First-principles data

According to r2SCAN+rVV10, RuAl(110)/Al2O3(01−12) (corundum type) has an interface spacing of 2.04 Å.
At the r2SCAN+rVV10 level, TiAl(101)/rutile-structured RuO2(110) shows an interface spacing of 0.85 Å.